Computed values

Within PET-OMat-S (machine-learned potential), a nanosheet of ordered ScSbSeS0.5Te1.5 is found to have a ΔE_mix vs. isostructural 2D Sc2Sb2Se3Te3 and 2D Sc2Sb2S3Te3 of -4.014 meV atom⁻¹.